formula, symmetry, system, functional, atomic volume [Å³ per atom]
monoclinic indium gallium nitride (In₃GaN₄), "Cm, No. 8", -, PET-OMAD-S (machine-learned potential), 14
tetragonal hafnium tantalum nitride (HfTa₂N), "P4/nmm, No. 129", -, DFT (PBEsol), 15
tetragonal Cu-Pt compound CuPt, "P4/mmm, No. 123", -, EAM (force field), 13
rhombohedral tristrontium dibismuthide, "R3̄, No. 148", -, DFT (PBEsol), 39
LiCuS, P63/mmc, -, SCAN, 15
tetragonal Ni₅SiAs, "P4/mmm, No. 123", +0.5% uniaxial strain parallel to [001], HSE06 hybrid DFT, 11
cubic Nb-V-Ta compound NbVTa₂, "Fm3̄m, No. 225", -, DFT (PBEsol), 16
monoclinic K₂MgGeSeS₃, "Cm, No. 8", -, DFT (PBEsol), 24
monoclinic Au₂ZnSiS₂Te₂, "C2, No. 5", -, r2SCAN+SOC, 26
Ti6N, P-31m, +0.5% biaxial strain in the (0001) plane, r2SCAN meta-GGA, 15
tetragonal hafnium platinum gallium antimonide (Hf₂Pt₂GaSb), "I4̄2d, No. 122", -, DFT (PBEsol), 20
tetragonal rubidium barium platinum oxide (Rb₂BaPtO₄), "I4̄m2, No. 119", -, r2SCAN meta-GGA, 19